Within HISS, a vacant O site near the amorphous Al<sub>2</sub>O<sub>3</sub>/monolayer MoS<sub>2</sub> interface (distance to interface 2 = 5.3 Å, in a-Al<sub>2</sub>O<sub>3</sub>, Al coordination number 3) (remark: one site in one model; shallow levels aren't counted; a nearby site is lower; a lower state of another sort isn't counted; a lower structure may be missing) is found to have a q (stable for all E<sub>F</sub> in the 1L-MoS<sub>2</sub> gap) of 2 e.